Calculated properties

1. tetragonal AlZn2Rh4Hf (P4/mmm): WC calculated band gap E_g 0.00 eV